Computed values

According to HSE06, substitutional Os on the Ga site (Os_Ga) in gallium(III) nitride (charge +2, spin 1/2, about Cs symmetry, nucleus: Ga with 4 N at 1.93 to 2.03 Å, 3.27 Å from the atom with the most spin, mean of 2 alike) has a ⁶⁹Ga quadrupole coupling constant of 24.8 MHz, a nuclear quadrupole coupling asymmetry η of 0.05, a Voronoi spin population of the atom of 0.007 electrons, an atomic s spin population ρ_s (PAW sphere) of 0.001 electrons, an atomic p spin population ρ_p (PAW sphere) of 0.006 electrons and a d-orbital spin population in the atom's PAW sphere of 0.002 electrons.
According to r2SCAN on HSE06 geometries, the Fe-Zn pair (Fe_Ga–Zn_Ga) in beta-gallia (C2/m, no. 12) (charge -1, spin 5/2, on the Ga site with 4 O at a mean 1.84 Å and the Ga site with 6 O at a mean 2.00 Å, about C1 symmetry, nucleus: Ga with 6 O at 1.89 to 2.09 Å, 3.02 Å from the atom with the most spin) has a ⁶⁹Ga quadrupole coupling constant of -12.0 MHz and a Voronoi spin population of the atom of 0.006 electrons.